First-principles data

With r²SCAN, harmonic, we obtain for CaGeN2 (space group I-42d) a lowest optical phonon at Γ (negative if imaginary) by r2SCAN of 145 cm⁻¹, a highest phonon at Γ without the LO shift by r2SCAN of 785 cm⁻¹, a lowest phonon among the waves that double the cell (negative if imaginary) by r2SCAN of -39 cm⁻¹, a most imaginary phonon (negative, or 0 if there is none) by r2SCAN of -39 cm⁻¹ and a top of the phonon spectrum by r2SCAN of 822 cm⁻¹.